We ran LDA on PBEsol geometries on chemical (antisite) disorder in Al3V in I4/mmm, no. 139 (D0₂₂, long-range order parameter S = 0.00 (S = 1 fully ordered, S = 0 random), ferromagnetic starting moments) (remark: a cell changed shape, which a film might not allow) and found that its mean absolute value of the on-site magnetic moments mi is 0.00 μ_B and its highest absolute value of the atom-resolved magnetic moments mi is 0.01 μ_B.

We ran GGA-PBEsol on randomly distributed Si vacancies in YSi in Cmcm, no. 63 (6.2 per 100 lattice sites, i.e. 12% of the Si sublattice, ferromagnetic initialization) (remark: relaxed without spin) and found that its mean absolute value of the on-site magnetic moments mi is 0.00 μ_B and its highest absolute value of the atom-resolved magnetic moments mi is 0.08 μ_B.

We ran r2SCAN on PBEsol geometries on randomly placed Nb atoms on Al sites in NiAl in Pm-3m (2.8 per 100 lattice sites, or 6% of the Al sites, begun with parallel moments) (remark: this functional tends to overestimate metals' moments) and found that its mean absolute value of the on-site magnetic moments mi is 0.00 μ_B and its highest absolute value of the atom-resolved magnetic moments mi is 0.34 μ_B.

When randomly placed Ni atoms on Al sites in Ni3Al in Pm-3m (5.8 per 100 lattice sites, or 23% of the Al sites, begun with parallel moments) is calculated with GGA-PBEsol (remark: any ferromagnetism of this host is weak, and may not be real), the mean absolute value of the on-site magnetic moments mi is 0.27 μ_B and the highest absolute value of the atom-resolved magnetic moments mi is 0.64 μ_B.